Simulation summary

trigonal ordered Cd0.25Mg0.75S [P3m1] by PET-OMat-S (machine-learned potential) → formation energy -1.2 eV/atom
monoclinic In2S3 (indium sulphide) [Cc] by PBE+D3(BJ) → hole mass (harmonic mean over directions) 0.633 m_e
rhombohedral ordered Zn0.5Hg0.5Se0.5Te0.5 [R3m] by mBJ → mean electron effective mass 0.08 m_e
trigonal ordered Ge0.5Sn0.5TiC [P3m1] by LDA → volume 16 Å³/atom
trigonal ZrWSe2Te2 [P3m1] by PBE+D3(BJ) → density 7.976 g/cm³, mean distance to the nearest neighbour 2.676 Å, lattice constant a 3.521 Å, lattice constant c 13.34 Å, mean distance from the Zr site to its 6 nearest neighbours 2.770 Å
tetragonal Ba2TiPbO6 [P4/mmm] by PBE → mean electron effective mass 0.28 m_e
trigonal CuI (cuprous iodide) [P3m1], -2% biaxial strain in the (0001) plane by r2SCAN+D3(BJ) → hole mass (harmonic mean over directions) 0.684 m_e, energy relative to the unstrained cell 6.559 meV/atom, mean in-plane stress, positive in tension -1.944 GPa; vs experimental value: unstrained CuI (γ, F-43m): hole mass 1.4 m_e
monoclinic ordered Mg0.5Zn0.5O [Cm] by WC → volume 12 Å³/atom
CaGe2 [P63mc], +2% biaxial strain in the (0001) plane by PBEsol → density of states within about 0.2 eV of the Fermi level 0.132 states/eV per atom, energy relative to the unstrained cell 6.365 meV/atom, mean in-plane stress, positive in tension 2.263 GPa
trigonal TiMoN2 [P-3m1], P-3m1 order with 25% unlike pairs by PBEsol → volume 10 Å³/atom
hexagonal WAsI [P-6m2] by rev-vdW-DF2 → density of states within about 0.2 eV of the Fermi level 0.865 states/eV per atom
CaCu5-type YNi5, +1% biaxial strain in the (0001) plane by PBE → net magnetic moment 0.2 μB/atom
BaHf3O6 [P4/mmm] by PBE → formation energy -2.7 eV/atom
monoclinic Sn5Si6 [C2/c], at 2 GPa by PBEsol → longest distance from Sn to its first shell of neighbours 3.265 Å, change in volume -2.921 %
tetragonal Li2VSe2 [P-4m2], spins alternating (110) planes by PBEsol → density 3.659 g/cm³, mean distance to the nearest neighbour 2.512 Å
tetragonal TiNbN2 [P4/mmm] by PBEsol → density of states within about 0.2 eV of the Fermi level 0.447 states/eV per atom, mean Fermi velocity 8.176 10⁵ m/s